Crystal; Space group; Case; Functional; Remark; Result; experimental value
Ga4IrBa; Pmma, #51; -; r2SCAN meta-GGA; -; "interband ε2 at 0.5 eV 21; interband ε2 at 0.75 eV 23; interband ε2 at 1 eV 23; interband ε2 at 1.25 eV 27; interband ε2 at 1.5 eV 25; interband ε2 at 2 eV 18"; -
Na4UO11C3; Cc, #9; -; r2SCAN meta-GGA; -; "formation energy relative to the convex hull 0.0 meV atom⁻¹; cohesive energy per atom 5.53 eV per atom; mass density 3.78 g cm⁻³; E_form (SOC) -2.172 eV per atom"; Na4UO11C3 (čejkaite): density = 3.766 g/cm³ (X-ray density)
HgAgKBr5; C2/c, #15; -; r²SCAN+rVV10; -; "plasma frequency 1.36 eV; r.m.s. Fermi speed 3.21 ×10⁵ m/s; ρ0λ product 88.7 ×10⁻¹⁶ Ω m²; ωp,min 0.47 eV; ωp,max 1.91 eV; ρ × λ (best axis) 47.7 ×10⁻¹⁶ Ω m²"; -
PdRu2La4; Fdd2, #43; -; r2SCAN meta-GGA; metallic, and in good metals electrons carry most of the heat; "B/G 2.70; longitudinal sound velocity 3.08 km/s; shear sound velocity 1.53 km/s; vm 1.72 km/s; T_Debye 172 K; theoretical minimum κL 0.38 W m-1 K-1"; -
CsCaPuBr6; P-31c; -; r²SCAN+rVV10; -; calculated E_gap 1.09 eV; -
LaKSiO4; Pnma, #62; -; r2SCAN meta-GGA; -; "hole mass parallel to the c-axis 1.8 m_0; m*h,b 1.8 m_0; hole effective mass along the a axis 14 m_0"; -
BiSn2Ba; Cmcm, #63; 119Sn Mössbauer spectrum; r²SCAN+rVV10; -; "tin isomer shift referenced to SnO2 or CaSnO3 2.66 mm/s; quadrupolar splitting for Sn 1.24 mm/s; EFG Vzz (Sn) -14.2 ×10²¹ V/m²; tin electric field gradient (EFG) asymmetry parameter 0.55"; -
Co5Mn; P4/mmm, #123; -; r2SCAN meta-GGA; -; "mean Bader charge on manganese atoms 0.45 e; mean Bader charge on cobalt atoms -0.09 e"; -
C10H8Br2CdI2N2; P21/c, #14; -; r²SCAN+rVV10; -; ΔEf -0.07 eV per atom; -
NiMgAgCl6; C2/c, #15; -; r²SCAN+U; -; "EFG Vzz (Ni) 2.77 ×10²¹ V/m²; nickel electric field gradient (EFG) asymmetry parameter 0.10; absolute value of the nuclear quadrupole coupling constant of nickel 10.9 MHz; highest Ni NQR frequency 5.44 MHz"; -
CuPd8Sr3; R3m, #160; -; r2SCAN meta-GGA; -; cell volume per atom 19.3 A^3/atom; -
GaZn3La2Ge4; P-4m2, #115; -; r2SCAN meta-GGA; -; cell volume per atom 20.3 A^3/atom; -